MoO2Br2/Mo(110) adsorption system / RPBE//rev-vdW-DF2 (remark: the same calculation in rev-vdW-DF2 missed its lab check) / adsorption energy E_ads (negative = bound): -3.30 eV / formation energy relative to Mo(s), HBr(g), H2O(g) and H2(g): -4.18 eV
RuCp2 adsorbed on amorphous HfO2 with 6.7 OH per nm², coverage 0.84 per nm², intact / HSE06-D3//r2SCAN+rVV10 (remark: not checked against measurements; one small patch, and a learned potential made the glass) / adsorption energy (negative if bound): -1.22 eV
BCl3/wz-ZnO(10-10) (clean), not dissociated, surface concentration 0.75E14 cm-2 / ωB97M-V//r2SCAN+rVV10 (remark: not checked against measurements; at best metastable, as a reacted form is lower in r2SCAN+rVV10) / adsorption energy (negative if bound): -2.78 eV
Mo(CO)6 adsorbed on Si(111), with one CH3 on each top Si atom, coverage 0.87 per nm², intact / r2SCAN+rVV10 (remark: not checked against measurements) / adsorption energy (negative if bound): -0.34 eV
Hf(MeCp)2Me(OMe) adsorbed on TiN(111), with a full layer of O in the places of the next N, and H on one O in three, not dissociated, surface concentration 0.62E14 cm-2 / rev-vdW-DF2 (remark: not checked against measurements; an idealized termination) / adsorption energy (negative if bound): -1.12 eV
HexSH adsorbed on amorphous SiO2 with 4.1 F per nm², not dissociated, surface concentration 0.69E14 cm-2 / r2SCAN+rVV10 (remark: not checked against measurements; one small patch, and a learned potential made the glass; the surface is metastable, as it has a lower form) / adsorption energy (negative if bound): -0.64 eV
H2O on fluorinated bixbyite In2O3(111) (10.1 F/nm²), not dissociated, surface concentration 0.56E14 cm-2 / r2SCAN+rVV10 (remark: not checked against measurements; one of several forms of this termination; a bond of the surface opens) / adsorption energy (negative if bound): -1.42 eV
tBuCOOH adsorbed on bare Co(0001), not dissociated, surface concentration 1.19E14 cm-2 / vdW-DF2 (remark: the same calculation in r2SCAN+rVV10 missed its lab check) / adsorption energy (negative if bound): -0.59 eV
Ru(acac)3 adsorbed on amorphous Al2O3 with 7.2 OH per nm², not dissociated, surface concentration 0.45E14 cm-2 / RPBE-D3//r2SCAN+rVV10 (remark: not checked against measurements; partly dissociated, with a bond stretched by over 18%; one small patch, and a learned potential made the glass; the surface is metastable, as it has a lower form; a bond of the surface opens) / adsorption energy (negative if bound): -1.77 eV
HfCp(NMe2)3 adsorbed on amorphous InGaZnO4 with 6.9 OH per nm², not dissociated, surface concentration 0.86E14 cm-2 / r2SCAN+rVV10 (remark: not checked against measurements; one small patch, and a learned potential made the glass; the surface is metastable, as it has a lower form) / adsorption energy (negative if bound): -2.53 eV
CO2 adsorbed on Ru(0001) / optB88-vdW//rev-vdW-DF2 (remark: the same calculation in rev-vdW-DF2 missed its lab check) / adsorption energy E_ads (negative = bound): -0.45 eV / reaction energy to form it from the gases H2O, CH4 and H2: 1.42 eV
BCl3 on the clean rutile SnO2(110) surface, not dissociated, surface concentration 0.78E14 cm-2 / r2SCAN+rVV10 (remark: not checked against measurements; depends on the slab's thickness; at best metastable, as a reacted form is lower in r2SCAN+rVV10) / adsorption energy (negative if bound): -1.10 eV